First-principles data

## Nb1 Si6 Ta1 V1 in P2
PBE results
avg. NN distance at the V site (10 neighbors): 2.657 Å